Computed values

| formula | symmetry | functional | net spin moment [Bohr magnetons per atom] |
|---|---|---|---|
| Ga3ZnTc5Si6 | P1 | DFT-r2SCAN | 0.00 |